BaLa2HfO6, (001)-oriented slab, about 9 Å thick (on the ordered crystal's own axes)
functional: HSE06@PBE
computed smallest direct gap: 4.386 eV

MgHfTiO5 [#12], (001) face, 10.1 Å film
functional: HSEsol
ionization potential: 6.80 eV

L12 Pt3Fe, Ru_Fe center, 12.5% Ru
functional: PBEsol
remark: not the ground state; doubtful
density of states within about 0.4 eV of the Fermi level: 1.050 states/eV per atom
spin polarisation near the Fermi level: -29.54 %
net spin moment of the cell: 28.57 μB
largest spin moment on one atom: 3.342 μB

tantala (Ta2O5) [#65], (010) face, 19.5 Å film
functional: WC
ionization potential: 5.62 eV

Bi4Sb2Te9 [#12]
functional: PET-OMAD-S+D3(BJ) (machine-learned potential)
remark: without LO-TO splitting
highest zone-center phonon frequency: 151 cm⁻¹

HfTiV2O8 [#71]
functional: PBEsol
density of states within about 0.4 eV of the Fermi level: 0.438 states/eV per atom
spin polarisation near the Fermi level: 95.02 %
largest spin moment on one atom: 0.962 μB

CoNi2Cu [#25], (110) face, 4.0 Å film
functional: PBEsol
density of states within about 0.2 eV of the Fermi level: 1.250 states/eV per atom
spin polarisation near the Fermi level: -69.56 %
largest spin moment on one atom: 1.809 μB

chalcopyrite silver thiogallate [#122], (110) face, 6.0 Å film
functional: r2SCAN
mean distance to the nearest neighbour: 2.283 Å
distance between the film's outermost nuclei: 4.864 Å
shortest distance between two atoms: 2.161 Å

InAlPAs [#160]
functional: PBE+D3(BJ)
computed band gap: 1.39 eV

cubic barium fluoride [#225], Cs_Ba center, 25% Cs
functional: r2SCAN
net spin moment of the cell: 1 μB
largest spin moment on one atom: 0.109 μB

TiCrC2 [R-3m], neutral Ti vacancy, 28-atom cell
functional: PBE
density of states within about 0.4 eV of the Fermi level: 0.483 states/eV per atom

SnPtS4 [#156], Ta_Sn center (site 1 of 2), 1 in 6
functional: LDA
remark: doubtful
net spin moment of the cell: 0.001 μB
largest spin moment on one atom: 0.000 μB

GdFeO3-type barium zirconium sulfide
functional: PBE
remark: doubtful: it includes the strain energy of another functional's geometry
formation energy: -1.97 eV per atom

Mg8SnSi2Ge [I4/mmm]
functional: MACE-MPA-0 (machine-learned potential)
volume: 22.6 Å³ per atom

ScBi2SbTe6 [Cm], sheet, 1 layer
functional: PBE+D3(BJ)
formation energy: -0.35 eV per atom

WMoSTe3 [#156], neutral Va_Te center (site 1 of 3), under +2.4% of biaxial strain in the (0001) plane (on the ordered crystal's own axes), 24-atom cell, from the pure elements
functional: rev-vdW-DF2
formation energy: 2.72 eV